With PET-OMAD-S (machine-learned potential), we obtain for GaY3N4 (space group P-43m) a formation energy per atom of -1.21 eV atom⁻¹.
Calculations on L12 Fe3Ga (-0.8% uniaxial deformation along [001]) with LAK yield a magnetic moment per atom of 1.87 μB/atom.
With LAK, we obtain for TaSi3Ge4 (space group Amm2) a density of states N(E) averaged over approximately EF ± 0.2 eV of 0.336 states/eV per atom.
With optB88-vdW, we obtain for orthorhombic Ga2AlN3 (space group Immm) an average electron effective mass of 0.28 m0.
Calculations on tetragonal Sr2TiSnO6 (space group P4/mmm) with rigid-ion Morse (force field) yield a V/N of 12.8 Å3/atom.
Calculations on hexagonal HfMoN2 (space group P-6m2) with revPBE yield a density of states N(E) averaged over approximately EF ± 0.2 eV of 0.640 states/eV per atom.
Calculations on tetragonal Ca2H2ClBr (space group P4mm) with r2SCAN+D3(BJ) yield a single-crystal elastic constant C33 of 35.37 GPa and a single-crystal elastic constant C44 of 32.81 GPa.
Calculations on a free-standing 2D crystal of BiSbSe2Te (ε_biax = +0.75% in plane) with GGA-PBEsol yield an E_strain of 0.811 meV/atom and an average in-plane stress σ2D (+ tensile, − compressive) of 0.603 N/m.